First-principles data

PBE predicts that LuBi₂FeO₆ (lutetium bismuth iron oxide) (R3) has a magnetic moment of 0.5 μB per atom.
PBEsol predicts that LiAlFe4Se8 (F-43m) (on the lattice of LiAlCo4Se8) has a magnetic moment of 0.3 μB per atom.
HSEsol predicts that an atomically thin sheet of VSe₂ (vanadium selenide) has a magnetic moment of 0.4 μB per atom.
In the lab, unstrained CrTe (hexagonal pyrrhotite structure, P63/mmc) shows a saturation moment per atom of 1.2 μB (0 K). r2SCAN predicts that NiAs-type CrTe (P6₃/mmc) (-1% axial strain in the [11-20] direction) has a magnetic moment of 2.0 μB per atom.
LAK predicts that the Fe-Pt-Pd-Ni compound FePtPdNi (Pmmm) has a magnetic moment of 1.3 μB per atom.
PBEsol gives LuScFe4O8 (C2/m) (remark: not the ground state) a magnetic moment of 1.3 μB per atom.
PBEsol gives the Ti-Co compound Ti₅Co₁₁ (P4mm) (-0.8% (100) biaxial strain) a magnetic moment of 0.4 μB per atom.
r2SCAN predicts that an atomically thin sheet of H₂NiO₂ has a magnetic moment of 0.4 μB per atom.
In experiments on Co0.5Ni0.5 (alloy, Fm-3m), the saturation moment per atom is 1.14 μB. PBEsol gives the Co-Ni compound CoNi (Fd-3m) a magnetic moment of 1.1 μB per atom.
r2SCAN predicts that Li₄MnNi₃O₈ (lithium manganese nickel oxide) (R-3m) has a magnetic moment of 0.4 μB per atom.
LDA predicts that VSnSe₄ (vanadium tin selenide) (P-3m1) (+1.5% axial strain in the [11-20] direction) has a magnetic moment of 0.2 μB per atom.
r2SCAN gives LiTiCo6C2 (P4/mmm) a magnetic moment of 0.6 μB per atom.
PBE gives Nb₂WVO₈ (niobium tungsten vanadium oxide) (C2/m) (under biaxial strain of +1.6% in the (100) plane, other dimensions fixed) (remark: not the ground state) a magnetic moment of 0.2 μB per atom.
PBEsol gives HfFe₆Ge₆ (hafnium iron germanide) (P6/mmm) a magnetic moment of 0.8 μB per atom.
PBE gives MnZnS₂ (manganese zinc sulfide) (Cm) a magnetic moment of 0.0 μB per atom.
PBEsol+U gives FFeO (Pmn2₁) a magnetic moment of 0.0 μB per atom.
MS2 predicts that MgCu₃O₄ (magnesium copper oxide) (P-43m) has a magnetic moment of 0.4 μB per atom.
WC gives a sheet of VZrS2Se2 a magnetic moment of 0.2 μB per atom.
PBE predicts that alpha-Co₂Si (FM spin arrangement) has a magnetic moment of 0.2 μB per atom.
PBEsol predicts that Sr₂TiRuO₆ (strontium titanium ruthenium oxide) (P4/mmm) (under biaxial strain of +3.6% in the (100) plane, other dimensions fixed) has a magnetic moment of 0.1 μB per atom.
PBE gives ScLuTi₂O₆ (scandium lutetium titanium oxide) (P-3m1) (at 5 GPa) a magnetic moment of 0.1 μB per atom.
PBE predicts that Pb₂CoCdO₄ (lead cobalt cadmium oxide) (P4/mmm) has a magnetic moment of 0.2 μB per atom.
PBEsol gives LaCeH₆ (lanthanum cerium hydride) (R-3m) (-3.6% (11-20) biaxial strain) a magnetic moment of 0.1 μB per atom.
PBE gives the Mn-Ru-Sn compound Mn₃RuSn₄ (R3) (at 4 GPa) a magnetic moment of 0.9 μB per atom.
PBE+U gives CsPtNiF6 (Imma) a magnetic moment of 0.2 μB per atom.
PBE+U predicts that BaNi₂O₈P₂ (R-3) has a magnetic moment of 0.0 μB per atom.
PBE predicts that Fe₃NiB₂ (iron nickel boride) (Fmm2) has a magnetic moment of 1.0 μB per atom.
revPBE gives TiBiFe₂O₆ (titanium bismuth iron oxide) (R3) a magnetic moment of 0.0 μB per atom.
PBE+U gives Na₂CuMnF₆ (sodium copper manganese fluoride) (P4mm) a magnetic moment of 0.0 μB per atom.
PBE predicts that ScMn₆Ge₆ (scandium manganese germanide) (P6/mmm) has a magnetic moment of 0.9 μB per atom.
rev-vdW-DF2 predicts that W3VS5Se3 (P3m1) has a magnetic moment of 0.1 μB per atom.
r2SCAN predicts that K2BaCo2F8 (R-3m) has a magnetic moment of 0.5 μB per atom.